Computed values

crystal & space group & system & functional & calculated band gap [eV] \\
\hline
TiPdAu & I4mm, no. 107 & [110] axis strained uniaxially by -2% & PBEsol & 0.00 \\
YAuSi & P6$_3$/mmc, no. 194 & - & rev-vdW-DF2 & 0.00 \\